DFT results

r²SCAN gives Ti_Si–V_N in beta-Si3N4 (N site with 3 Si ligands, mean bond length 1.73 Å, net spin moment 1 μB when the charge is 0 and 0 μB when it is -1) (remark: such barriers missed their lab check, and real ones can be far lower) a classical capture barrier from the configuration-coordinate curves (electron capture at charge 0) of 1.20 eV, a Marcus capture barrier (electron capture at charge 0) of 1.20 eV, a classical capture barrier from the configuration-coordinate curves (hole capture at charge -1) of 0.90 eV and a Marcus capture barrier (hole capture at charge -1) of 0.71 eV.
rev-vdW-DF2 gives an ordered monolayer of the amine C12H27N (R-NH2 → RNH2*, R = dodecyl) on bare Pt(111) surface (5 molecules per square nanometre, with 1 in the computational cell) (remark: this kind of calculation missed its lab check; such tilts were far too large) a tilt of the tails from the surface normal of 33 degrees.
HSE06 on r²SCAN geometries predicts that an O atom (bonded to 2 In and 2 Ga at 1.91 to 2.20 Å) in amorphous InGaO_x (In/Ga = 1/1) (defect-free, melt-quenched sample 6) (remark: such values missed their lab check; a learned potential made the glass) has a quadrupole coupling C_Q of ¹⁷O of 2.39 MHz.
HSE06-D3(BJ)//r²SCAN+rVV10 predicts that the reaction Sn-O-H* + Ti(OMe)4 → Sn-O-Ti(OMe)3* + MeOH (next cycle's ligand exchange; following O-H* + SnCl4 → O-SnCl3* + HCl and then O-SnCl3* + H2O → O-SnCl2(OH)* + HCl and then O-SnCl2(OH)* + H2O → O-SnCl(OH)2* + HCl and then O-SnCl(OH)2* + H2O → O-Sn(OH)3* + HCl; the grafted Sn is bonded to one O and one OH of the surface) on α-cristobalite SiO2(101) at a hydroxyl coverage of 4.9 nm⁻² (one OH per silanol Si) (simulation cell of area 1.63 nm²) (remark: r2SCAN+rVV10 missed its lab check on barriers; a lower path may exist; other bonds change too; the starting surface has a lower form) has an activation barrier (from the adsorbed state) of 0.84 eV, a transition-state energy (relative to the separated reactants) of -1.05 eV, a reverse barrier (from the adsorbed products) of 0.30 eV and an overall barrier (largest rise from any state to a later one, desorption included) of 1.50 eV.
HSE06 on r²SCAN geometries predicts that an O atom (bonded to 1 In and 2 Ga; 3.60 Å from the defect) at interstitial H (charge +1; as a hydroxyl; nearest metals Zn at 2.4 Å, Ga at 2.6 Å, In at 2.7 Å, Ga at 2.9 Å and Ga at 3.3 Å) in amorphous In-Ga-Zn-O (In:Ga:Zn = 1:4:1) (remark: such values missed their lab check; a learned potential made the glass) has a quadrupole coupling C_Q of ¹⁷O of 6.23 MHz.
r²SCAN gives a Zn atom (bonded to 2 O; to 3 O without the defect; 1.39 Å from the defect) at an O vacancy with one H 3.2 Å away (charge -1; as H on metal; the missing O was bonded to 3 In and 1 Ga; the metals nearest to the vacant site are Zn at 1.4 Å, In at 1.8 Å, In at 2.3 Å, Ga at 3.0 Å and Ga at 3.5 Å) in amorphous InGaZnO4 of low density (5.53 g/cm³) (remark: not checked against measurements; a learned potential made the glass; metals trap two of the electrons, and in HSE06 such forms are almost never as stable as charge +1; includes a lasting rearrangement of the glass; without the cell's charged background, about 0.2 eV higher per unit of positive charge; with the core hole its sign may differ) an initial-state Zn 1s binding-energy shift (relative to its element's mean in the defect-free film) of 1.10 eV and an initial-state Zn 1s binding-energy shift (relative to the same atom without the defect) of 0.45 eV.
HSE predicts that an arsenic dangling bond with three Ga neighbours plus an added H atom, near the interface of a HfO2 on GaAs(110) stack (1.1 Å deep in GaAs from interface 2, the bottom (110) face of GaAs in contact with HfO2) (remark: one site in one model; one charge is only metastable; a lower structure may be missing; a nearby site is lower; a lower state of another sort isn't counted; includes a wider rearrangement of the stack; its depth differs with its charge; this method missed its lab check) has a transition level above valence band of GaAs (0/-2) of 1.46 eV.
rev-vdW-DF2 predicts that *CH3N(CH3)CH2CH2N → *CH3N(CH2)CH2CH2N + *H on Ni2Al3(10-11) (Al-terminated) has a C-H distance in the transition state (breaking bond) of 1.55 Å, a magnitude of the transition state's imaginary frequency (rigid slab) of 1385 cm-1, a net Bader charge on the adsorbate in the transition state of -2.66 e and a zero-point correction to the forward barrier of -0.23 eV.
ωB97X-D3(BJ) gives gaseous MnCp(CO)(OH2) (name: aqua(carbonyl)(cyclopentadienyl)manganese) (remark: a ground state's spin is unsure) a zero-point energy of 3.110 eV.
HSE06 on r²SCAN geometries predicts that an O atom (bonded to 3 Ga at 1.83 to 2.09 Å) in amorphous InGaO_x (In/Ga = 1/5) (defect-free, melt-quenched sample 4) (remark: such values missed their lab check; a learned potential made the glass; the sign means little, as η is near 1) has a quadrupole coupling C_Q of ¹⁷O of 5.66 MHz.
DFT-LDA gives In-doped layered hexagonal GaN (8.33% of cation sites, layers held flat) (pinned to the wurtzite polymorph's (0001) surface mesh, biaxial in-plane strain of +1%, cation disorder from a single Ga44In4N48 SQS) (remark: not checked against measurements) an energy relative to the wurtzite film of 519.3 meV per formula unit.
RPBE on r²SCAN geometries predicts that vacancy-mediated Pd diffusion in MoN (Pnma, No. 62) (on the Mo site, paired with a V_Mo, axes b < c < a) (remark: not checked against measurements; the perfect host can distort, which makes this less sure; a structure wasn't relaxed in its final electronic state) has a solute-vacancy binding energy (positive if they attract) of 0.30 eV.
HISS gives Bi_Si–Si_i in diamond cubic Si (Fd-3m, No. 227) (μ_tot(q = +2) = 1 μB, μ_tot(q = +1) = 0 μB, q = +2 in a metastable atomic configuration) (remark: one charge is never the lowest (negative U); the pair isn't bound at some charges; such values missed their lab check) a relaxation energy (charge +2, from the geometry of charge +1) of 0.30 eV and a relaxation energy (charge +1, from the geometry of charge +2) of 0.42 eV.
r²SCAN predicts that the nitrogen vacancy with an added oxygen atom near the interface of Al2O3 deposited on Al0.25Ga0.75N(0001) (1.5 Å deep in Al0.25Ga0.75N, interface 1, Ga-face (0001) Al0.25Ga0.75N/Al2O3) (remark: one site in one model; the defect moves or rebonds away from this site; a lower state of another sort isn't counted; not checked against measurements) has a binding energy (positive if bound) relative to a free O atom (Fermi level at the VBM of Al0.25Ga0.75N) of 5.56 eV.
r²SCAN gives an extra Co atom in amorphous Al2SiO5 (charge +2, mean over cells' lowest sites) (remark: a learned potential made the glass) a Bader charge of Co of 1.39 e and a net spin moment of 3 μB.
r²SCAN gives Si on C's site near the interface of SiO2 on 4H-SiC(1-100) (1.0 Å into the 4H-SiC from interface 2, at a site bonded to 4 Si) (remark: one site in one model; shallow levels aren't counted) a stable charge with the Fermi level at the VBM of 4H-SiC of 1 e and a stable charge with the Fermi level at the CBM of 4H-SiC of 0.00 e.